r2SCAN gives O3 Ti1 Zn1 (Cmc2_1) an ε(0) of 122.0. Measurements on O3 Ti1 Zn1 (R-3) find a static permittivity of 21 (ceramic, microwave frequency).

r2SCAN predicts that Ag2Al2Se3S (C2) has a specific heat cv at 298 K of 0.339 J/g·K.

r²SCAN+rVV10 predicts that F2 Mo1 O2 (Cmcm) (at T = 300 K) has a κ_lat (a axis) of 6.2 W/(m K), a lattice thermal conductivity along the b axis of 6.0 W/(m K) and a lattice part of the thermal conductivity along c of 1.5 W/(m K).

HSE06 + spin-orbit coupling predicts that mobile electrons in LiTcO4·3H2O (P6_3mc) (remark: The electrons are so heavy that they may hop rather than move in bands, which the calculation assumes) has a Seebeck coefficient at 600 K and a carrier concentration of 1e+18 cm⁻³ of -905 μV K⁻¹, a Seebeck coefficient at 600 K and a carrier concentration of 1e+19 cm⁻³ of -706 μV K⁻¹, a Seebeck coefficient at 600 K and a carrier concentration of 1e+20 cm⁻³ of -508 μV K⁻¹ and a Seebeck coefficient at 600 K and a carrier concentration of 1e+21 cm⁻³ of -308 μV K⁻¹.

r²SCAN + spin-orbit coupling predicts that mobile electrons in S1 Sc1 Se1 (C2/m) (remark: The undoped crystal's own electrons and holes change the coefficient by 10 μV/K or more up to 10¹⁹ per cm³ at 600 K and up to 10²⁰ at 900 K, and the second set's often at heavier doping and lower temperature too. Those values hang on the gap, and on giving electrons and holes the same relaxation time. r2SCAN usually makes a gap too narrow. HSE06 gives these bands a gap of 0.89 eV) has a maximum S²σ/τ at 300 K of 7.0 ×10¹⁰ W/(m K² s), a maximum S²σ/τ at 600 K of 19 ×10¹⁰ W/(m K² s) and a maximum S²σ/τ at 900 K of 33 ×10¹⁰ W/(m K² s).

r2SCAN gives Bi2 Cl1 O4 Y1 (P4/mmm) a specific heat cv at 298 K of 0.279 J/g·K.

r2SCAN predicts that Sr2InNbO6 (P21/c) (at 600 K) has a κL ∥ a (within one 100 nm grain) of 1.9 W/(m K), a phonon thermal conductivity in the b direction inside one 100 nm grain of 1.8 W/(m K) and a lattice contribution to the thermal conductivity along c within one grain of size 100 nm of 1.9 W/(m K).

r2SCAN predicts that Cd1 Cu4 S8 Sn2 Zn1 (P-42m) has a Fröhlich α (electrons) of 0.145, a conduction-band polaron binding energy of 4.8 meV, an effective mass of the electron polaron of 0.094 m₀, a Fröhlich electron-phonon coupling parameter for holes of 0.393, a binding energy of the hole polaron of 13 meV and an effective longitudinal optical phonon frequency of 33 meV.